Within r2SCAN+rVV10, CrClBr$_2$ (No. 12) is found to have a largest spin moment on one atom of 3.014 μB.
Within HSEsol, the LiMnF$_4$ (010) surface (No. 14) (7.0 Å film) is found to have a largest spin moment on one atom of 3.454 μB.
RbCrSe2 (R3m) was studied in SCAN+rVV10, where its largest spin moment on one atom equals 3.137 μB.
Within HSE06, the (001) surface of VGe2O6 (C2/c) (5.2 Å film) is found to have a largest spin moment on one atom of 0.166 μB.
Within HSE06, Co substituting for Cr in InCrO2 (R-3m) (1 in 7) is found to have a largest spin moment on one atom of 2.894 μB.
Within LDA, CrAlF$_6$ (No. 163) is found to have a largest spin moment on one atom of 2.950 μB.
Within r²SCAN, Rb$_6$Ag$_3$Cr$_3$Se$_2$Cl$_{16}$ (No. 1) (close pair) is found to have a largest spin moment on one atom of 2.904 μB.
K2TlFeO4 (I-4, No. 82) was studied in BLYP (remark: not the ground state), where its largest spin moment on one atom equals 3.831 μB.
Within LAK, Tl$_2$ReCl$_6$ (No. 225) (remark: not the ground state) is found to have a largest spin moment on one atom of 2.606 μB.
Within mTASK, $\mathrm{Ru_{Ta}}$ (site 1 of 2) in bismuth tantalate (BiTaO$_4$) (No. 2) (1 in 4) (remark: doubtful: differences from other cells or methods may come from unequal k-meshes, smearings or other settings) is found to have a largest spin moment on one atom of 2.105 μB.
Tl$_2$MnBr$_4$Cl$_2$ (No. 139) was studied in vdW-DF-cx, where its largest spin moment on one atom equals 2.771 μB.
Within HLE16, Na$_3$NpO$_4$ (No. 69) is found to have a largest spin moment on one atom of 2.861 μB.
$\mathrm{As_{S}}$ in ordered Na$_{0.5}$Li$_{0.5}$HS (No. 5) (1 in 8) was studied in PBEsol+D3 (remark: doubtful: the result may have an error that comes from the set-up or the analysis), where its largest spin moment on one atom equals 0.660 μB.
the RuFeSi (100) surface (No. 63) (3.8 Å film) was studied in rVV10+SOC, where its largest spin moment on one atom equals 1.717 μB and its largest orbital moment on one atom, in size equals 0.081 μB.
Within r²SCAN, Co$_6$BSn$_2$ (No. 225) is found to have a largest spin moment on one atom of 0.720 μB.
$\mathrm{Sb_{Ca}}$ in brownmillerite dicalcium aluminate (1 in 8) was studied in WC (remark: doubtful: the result may have an error that comes from the set-up or the analysis), where its largest spin moment on one atom equals 0.097 μB.
Within AK13, Nb$_2$VO$_6$ (No. 12) is found to have a largest spin moment on one atom of 2.744 μB.
the CuZn$_2$P$_2$O$_8$ (001) surface (No. 2) (12.3 Å film) was studied in r²SCAN, where its largest spin moment on one atom equals 0.694 μB.
Within PBEsol, the Cs$_2$MnCl$_6$ (110) surface (No. 225) (14.3 Å film) is found to have a largest spin moment on one atom of 2.782 μB.
Within TM, scheelite-type dysprosium vanadate is found to have a largest spin moment on one atom of 4.795 μB. Measurements on DyVO4 (I41/amd) find an ordered moment of 9 μB (for Dy, 1.85 K).
Within r²SCAN, a (100)-oriented surface of copper niobate (CuNb$_2$O$_6$) (No. 2) (3.6 Å film) (remark: not the ground state) is found to have a largest spin moment on one atom of 0.674 μB.
Within r2SCAN+rVV10, LaCrP$_2$O$_8$ (No. 147) is found to have a largest spin moment on one atom of 2.550 μB.
Within r²SCAN, Mg$_2$Cu$_2$HfSiO$_8$ (No. 12) is found to have a largest spin moment on one atom of 0.671 μB.
$\mathrm{Ti_{V}}$ in HfVF$_6$ (No. 225) (1 in 4) was studied in DD-PBE0 (remark: doubtful), where its largest spin moment on one atom equals 2.732 μB.
Within PBEsol, the Sc$_2$IrCo (110) surface (No. 225) (8.9 Å film) is found to have a largest spin moment on one atom of 0.000 μB.
$\mathrm{v_{Br}}^{×}$ (site 1 of 2) in FrNbOBr$_4$ (No. 5) (35-atom cell) was studied in RS-DDH (remark: doubtful: the result may have an error that comes from the set-up or the analysis), where its largest spin moment on one atom equals 0.432 μB.
MgVO$_2$ (No. 141) was studied in AM05, where its largest spin moment on one atom equals 2.235 μB.
BaCu$_3$O$_4$ (No. 65) was studied in r2SCAN+D4, where its largest spin moment on one atom equals 0.567 μB.
Within PBEsol, the Fe$_3$Co$_2$Pt (10$\bar{1}$0) surface (No. 164) (10.5 Å film) (remark: doubtful: the result may have an error that comes from the set-up or the analysis) is found to have a largest spin moment on one atom of 2.877 μB.
Within r²SCAN, La2ScFeO6 (P-1) (remark: not the ground state) is found to have a largest spin moment on one atom of 4.109 μB.
Within HLE16, SrLa$_2$RuO$_6$ (No. 148) is found to have a largest spin moment on one atom of 1.717 μB.
Within LDA, SrNiF$_4$ (No. 36) (remark: not the ground state) is found to have a largest spin moment on one atom of 1.671 μB.